TiTaAgAl3(0 1 0) surface in Amm2, orthorhombic, 6.0 Å film by GGA-PBE -> work function Φ 4.18 eV
TaWMo(0 1 0) surface in Amm2, orthorhombic, 4.5 Å film by WC -> work function Φ 4.32 eV